Simulation summary

PBEsol run on rock-salt MgO with 4 Be for Mg in 16 formula units, one quasi-random cell, (111) film at +1% biaxial strain, space group P1 (remark: not checked against measurements; for one orientation of the dopants) finished: wavenumber of the lowest-lying optic mode at the Brillouin-zone centre (32-atom cell, no LO–TO splitting) = 165 cm^-1, highest Γ-point optical phonon frequency (32-atom cell, without LO-TO splitting) = 946 cm^-1
r2SCAN on r2SCAN+rVV10 geometries run on Ru(0001)-(2×2) with 0.25 ML of O in hcp sites, surface Ru atom (bonded to O and 9 Ru, and to C and Ru of the adsorbate; 1.1 Å below the adsorbate-free surface's top heavy atom; one of 2 alike) beside reacted RuCpEt(CO)2 (split into C7H5O2Ru (on Ru) and C2H5 (on Ru)), adsorption density 0.99 nm⁻² (remark: other products may be lower) finished: Q_Bader of Ru (ground state) = 0.27 e, QTAIM charge of Ru in the presence of the core hole, including the hole's charge = -0.06 e
ωB97M-V/SMD//B3LYP-D4 with no outer waters run on the aqueous conversion of [ZrF(H2O)7]³⁺ (dodecahedral, singlet) to [ZrF(H2O)8]³⁺ (tricapped trigonal prismatic, singlet), balanced by liquid water (remark: not checked against measurements) finished: ΔG⦵ at 25 °C = 18.5 kJ/mol
RPBE//r2SCAN+rVV10 run on bare silicon (001) wafer surface, 2×1 reconstructed, reaction 2 P (top layer) → P2(g) + a dimer vacancy (desorption of a group V dimer) at the two atoms of one dimer (bare P and bare P), periodic surface cell, 2.36 nm² (remark: not checked against measurements; a spin crossing wasn't calculated; its electronic state is in doubt; no saddle was found) finished: E_act = 4.10 eV
rev-vdW-DF2 run on reaction Al(CH3)3* → Al(CH3)2* + CH3* on Al-terminated θ-CuAl2(001) precovered with 15.7 Al per nm², cell cross-section 1.46 nm^2 (remark: the surface itself rearranges) finished: TS Al···C distance (bond cleavage) = 2.52 Å, imaginary frequency of the transition state (magnitude, rigid slab) = 33 cm^-1, net adsorbate charge at the transition state from Bader analysis = -0.44 e, ZPE difference between transition state and initial state = -0.01 eV
r2SCAN ΔSCF run on metal-insulator-metal stack (amorphous Al2O3, Mo(110) electrodes, O excess of 6.2 atoms/nm²), Mo atom (bonded to 2 O at 2.10 to 2.28 Å, 1 N at 2.11 Å and 4 Mo at 2.77 to 3.27 Å; bonded to the added N; in the electrode's outer plane) at interstitial N (1.3 Å outside the electrode's outer plane) in a stack (remark: atoms' shifts narrowly missed their lab check; one small model of the interface; the stack has a lower, rebuilt form; includes a wider rearrangement of the stack) finished: Mo 3d5/2 binding energy relative to the Fermi level, calibrated to one measured line = 228.58 eV, Mo 3d XPS chemical shift from the mean line of the electrode interior in the defect-free stack = 0.51 eV
LDA run on wurtzite AlN with Sc on 16.7% of the cation sites, (0001) film at -3% biaxial strain, one quasi-random Al40Sc8N48 cell, uniform polarization reversal through the layered hexagonal structure finished: P_s = ΔP/2 along the c axis = 141.4 μC/cm2
HSE06 ΔSCF on r2SCAN geometries run on HfZrO4 [Pc], Al on Hf's site next to Al on Zr's site, polar orthorhombic phase, Hf and Zr in alternate (001) planes, charge -2, atom: O with 1 Al at 1.88 Å, 1 Zr at 2.03 Å and 1 Hf at 2.15 Å, 1.9 Å from the defect (remark: such values missed their lab check) finished: O 1s XPS chemical shift vs. the equivalent site in the defect-free crystal = -1.13 eV, O 1s core-level shift with respect to the site-averaged pristine bulk value = -0.90 eV
r2SCAN+rVV10 run on single adsorbed Cu atom on Cu(111) surface-alloyed with Ga to 25% of the top layer (remark: not checked against measurements; the added element's arrangement is assumed) finished: lowest-barrier direction's hop activation energy = 0.168 eV
optB88-vdW//r2SCAN+rVV10 run on hydroxylated m-ZrO2(-111) with 4.5 bridging OH/nm², reaction O-H* + MoCl5 → O-MoCl4* + HCl at a full inhibitor layer of acetylacetone (enol) (bound by Hacac + OH* → C5H7O2* + H2O; 3.0 per nm²), simulation cell cross-section 1.33 nm² (remark: not checked against measurements; an unconfirmed saddle) finished: TS energy relative to separated reactants = 1.27 eV, change in transition-state energy on inhibition, inhibited minus uninhibited, most favourable site on each surface = 3.14 eV
harmonic transition-state theory on rev-vdW-DF2 run on reaction Rh(C2H4)2(Cp)* → Rh(C2H4)(Cp)* + C2H4* on Rh(111) precovered with 3.8 NH per nm², cell cross-section 1.57 nm^2 (remark: this method missed its lab check on clean surfaces' barriers; any barrier to entering the layer is left out; only an estimate, as no saddle converged; may be too fast, as any rise to the separated fragments isn't counted) finished: decadic logarithm of the reactive sticking coefficient at 300 °C in the absence of blocking by the layer = -4.0
r²SCAN run on amorphous oxide of In and Ga in the atomic ratio 1:1, O atom (bonded to 3 Ga; 3.81 Å from the defect) at interstitial H (charge +1; as a hydroxyl; nearest metals In at 2.7 Å, Ga at 2.7 Å, In at 2.7 Å, Ga at 2.8 Å and In at 2.9 Å) (remark: not checked against measurements; a learned potential made the glass; includes a lasting rearrangement of the glass; without the cell's charged background, about 0.2 eV higher per unit of positive charge; with the core hole its sign may differ) finished: initial-state O 1s core-level binding energy shift relative to the O average in the defect-free film = 0.64 eV, O 1s binding energy shift in the initial-state approximation, relative to the same atom without the defect = 0.17 eV
rev-vdW-DF2//r2SCAN+rVV10 run on a-Si3N4 slab terminated by NH2 (4.3 nm⁻²) and NH (4.3 nm⁻²), reaction [C2F3O2]* + Ru(tmm)(CO)3 → [C2F3O2]Ru(tmm)(CO)2* + CO (Ru(tmm)(CO)3 = tricarbonyl(trimethylenemethane)ruthenium) at a full inhibitor layer of CF3COOH (bound by CF3COOH + NH2* → C2O2F3* + NH3; 3.4 per nm²), less one molecule per cell,, simulation cell cross-section 1.16 nm² (remark: not checked against measurements; an unconfirmed saddle; its edge-sharing tetrahedra may be unusually reactive; one patch of a glass that a learned potential made; the slab has a lower form) finished: TS energy relative to separated reactants = 1.26 eV, activation barrier relative to the adsorbed state = 1.86 eV
r2SCAN + spin-orbit coupling + Boltzmann transport with a constant mean free path run on beta-zirconium monosilicide [Cmcm], at the r2SCAN equilibrium geometry, lattice constants ordered c < a < b (remark: the same calculation in r2SCAN missed its lab check; a component's sign depends on the scattering that is assumed) finished: 295 K ordinary Hall coeff. (low field, B along a, − for electrons, + for holes) = -12.4 ×10⁻¹⁰ m³/C, ordinary low-field Hall coefficient R_H for B ∥ b at 295 K (negative for electrons) = -0.187 ×10⁻¹⁰ m³/C, initial slope dρ_H/dB of the ordinary Hall resistivity at 295 K for B ∥ c (negative if electron-like) = -18.3 ×10⁻¹⁰ m³/C, orientationally averaged weak-field ordinary Hall coefficient at 295 K = -10.3 ×10⁻¹⁰ m³/C
LAK + defect scattering theory run on tungsten disilicide [I4/mmm], Ge_W center (remark: not checked against measurements; only the initial slope, as a whole at.% may add far less; may not be converged with the cell's size) finished: Δρ_0,avg/c in the dilute limit = 266 μΩ cm per at.%
LAK on r2SCAN geometries run on amorphous InGaZnO4 of low density (4.75 g/cm³), H atom (of a hydroxyl; nearest O at 0.973 and 2.42 Å; its O has Zn at 2.21 Å (which has 4 O), In at 2.26 Å (6 O), In at 2.43 Å (6 O)) at interstitial H (charge +1; as a hydroxyl; nearest metals Zn at 2.6 Å, In at 2.6 Å, In at 2.7 Å, Ga at 3.3 Å and Ga at 3.6 Å) (remark: such values missed their lab check, which had only other elements; a learned potential made the glass; includes a lasting rearrangement of the glass) finished: ²H quadrupole coupling constant C_Q = 0.283 MHz, η_Q = 0.02